Calculated properties

Ca3LaSn12 in P4/mmm by DFT-r2SCAN => states at the Fermi level 0.39 per eV per atom
Ga2 Mo1 O6 Sc1 in C2/c, #15 by DFT-HSE06 => theoretical least direct gap 2.95 eV
Mn1 Pd14 Ta1 in P4/mmm, #123 by DFT-r2SCAN => field gradient Vzz (Ta) -5.77 ×10²¹ V/m², field gradient's asymmetry (Ta) 0.00, quadrupole coupling size (Ta) 442 MHz, highest NQR line (Ta) 94.7 MHz, field gradient Vzz (Mn) -0.16 ×10²¹ V/m², field gradient's asymmetry (Mn) 0.00
Ca3CuGe3 in C2/m by DFT-r2SCAN => mean interband ε2 from 800 to 2500 nm 9.8